Computed values

formula  system  theory  remark  (+1/0) charge transition level above the VBM of 4H-SiC [eV]
C vacancy with added 4 H near the interface of nitrided SiO2 on the polar faces of 4H-SiC  3.8 Å from interface 1 into the 4H-SiC, Si-face (0001) 4H-SiC in contact with nitrided SiO$_{2}$  TASK  one site in one model; one charge is only metastable; the same calculation in HSE06 missed its lab check  -0.74